Computed values

With HSE06 hybrid DFT, we obtain for ordered FeTe1.5S0.5 [Pm, No. 6] a computed band gap E_g of 0.00 eV.
Calculations on SnEuTeO6 [P312, No. 149] with HSE06 hybrid DFT yield a computed band gap E_g of 0.20 eV.
With r2SCAN meta-GGA, we obtain for GaScYGe [Amm2, No. 38] a computed band gap E_g of 0.00 eV.
Calculations on C13H14N6O2 [P-1, No. 2] with HSE06 hybrid DFT yield a computed band gap E_g of 3.97 eV.
Calculations on C12H14ClN5O2S [P-1, No. 2] with r2SCAN+rVV10 yield a computed band gap E_g of 3.65 eV.
With r2SCAN+rVV10, we obtain for YHIBr [R3m] a computed band gap E_g of 3.49 eV.
With r2SCAN+rVV10, we obtain for NpCeSr2As4 [P2/m, No. 10] a computed band gap E_g of 0.58 eV.
With HSE06 hybrid DFT, we obtain for V3RuS6 [P-1, No. 2] a computed band gap E_g of 0.00 eV.
With r2SCAN meta-GGA, we obtain for Al5RhHf [P4/mmm, No. 123] a computed band gap E_g of 0.00 eV.
Calculations on Rb2GeCl6 [Fm-3m, No. 225] with r2SCAN+rVV10 yield a computed band gap E_g of 2.33 eV.
With HSE06 hybrid DFT, we obtain for KPrGeSe4 [P21] (remark: 4f levels left out) a computed band gap E_g of 2.52 eV.
With HSE06 hybrid DFT, we obtain for La4Se5S [Immm] a computed band gap E_g of 1.31 eV.
With HSE06 hybrid DFT, we obtain for CdTlTeBr [P3m1, No. 156] a computed band gap E_g of 2.25 eV.
With r2SCAN meta-GGA, we obtain for Rh6FeMo5 [Immm, No. 71] a computed band gap E_g of 0.00 eV.
With HSE06 hybrid DFT, we obtain for Li5BiO5 [C2/m] a computed band gap E_g of 3.04 eV.
Calculations on RhZrTe2 [P21/c] with r2SCAN+rVV10 yield a computed band gap E_g of 0.00 eV.